Computed values

We ran HSE06 on an O vacancy (charge +1; the missing O was bonded to 3 In and 1 Zn; nearest metals In at 2.1 Å, Zn at 2.2 Å, In at 2.6 Å, In at 3.1 Å and In at 3.3 Å) in amorphous InGaZnO$_{4}$ generated with a cooling rate of 3 K/ps (remark: not checked against measurements; a learned potential made the glass; it may ionize in a larger cell) and found that its energy relative to the mean of the two neighbouring charge states (positive if this form is never stable) is 0.55 eV.